DFT results

Compound	Symmetry	Method	Remark	Enthalpy of formation [eV/atom]
Ge3Si	Pmn21	PET-MAD-S 1.6 (machine-learned potential)	-	0.02
Li2Sb2SeS3	Pm	DFT (PBE)	-	-0.64
trigonal ScGe2InTe5	#156	rev-vdW-DF2	-	-0.43
wolframite-type ScNbO4	P2/c	SevenNet-0+D3(BJ) (machine-learned potential)	-	-3.09
orthorhombic Ni2Cu3	#71	DFT (PBE)	-	0.02
monoclinic ordered Ta0.5Nb0.5N	#5	BLYP	doubtful: it includes the strain energy of another functional's geometry	-1.30
Cd2SeTe	R3m	PBE+D3	doubtful: it includes the strain energy of another functional's geometry	-0.51
monoclinic Sc3B5P8	#6	DFT (PBEsol)	-	-0.45